r²SCAN + spin-orbit coupling run on rhombohedral BiCl6KTl2 (R3, no. 146) finished: valence-band spin splitting = 0.00 meV, conduction-band spin splitting Δc = 65 meV, spin-splitting strength α in the conduction band = 0.31 eV Å
r2SCAN run on orthorhombic B4PaRu (Cmmm, no. 65) finished: CIELAB lightness L* = 73, colour parameter a* = 1, b* = -1, CIELAB chroma C* = 1
HSE06 run on Ba3Fe2Ge4O14 (C2) finished: theoretical E_gap = 3.7 eV
HSE06 run on tetragonal Cl4Li2Pt (P4/mmm, no. 123) finished: theoretical minimum direct energy gap = 2.72 eV, theoretical Eg^SOC = 2.32 eV, theoretical smallest direct gap including spin–orbit coupling (SOC) = 2.65 eV
r²SCAN+rVV10 run on triclinic C22H30N2O12 (P-1, no. 2) finished: elastic modulus c45 = 6.7 GPa, elastic modulus c46 = -0.2 GPa, elastic modulus c56 = -1.2 GPa
r2SCAN run on orthorhombic AsSiZr (Pnma, no. 62) finished: average interband dielectric loss factor ε″ over the 800–2500 nm band = 16
r²SCAN+U run on monoclinic Ba2O6ScW (C2/m, no. 12) finished: net magnetization = 0.0 μB per atom
r²SCAN+rVV10 run on orthorhombic Au6BaBi2 (Immm, no. 71) finished: electron occupation of the 5p subshell per barium atom = 6.0, centroid of the occupied Ba 5p PDOS (EF = 0) = -13.60 eV, electron occupation of the 5d subshell per gold atom = 9.7, centroid of the occupied Au 5d PDOS (EF = 0) = -4.33 eV, electron occupation of the 6s subshell per bismuth atom = 1.9, centroid of the occupied Bi 6s PDOS (EF = 0) = -11.03 eV
r²SCAN+rVV10 run on monoclinic AcCeRb2S4 (P2/m, no. 10) finished: μ_0M_s = 0.047 T
r²SCAN+U run on triclinic Cr2CuFeO7 (P1, no. 1) finished: theoretical minimum direct energy gap = 0.72 eV
r2SCAN run on tetragonal AlAuLa2 (P4/mmm, no. 123) finished: N(EF) = 0.79 per eV per atom
r2SCAN run on tetragonal AgPtSr2 (P4/mmm, no. 123) finished: electron occupation of the 5d subshell per platinum atom = 9.6, centroid of the occupied Pt 5d PDOS (EF = 0) = -2.72 eV, electron occupation of the 4d subshell per silver atom = 9.9, centroid of the occupied Ag 4d PDOS (EF = 0) = -5.02 eV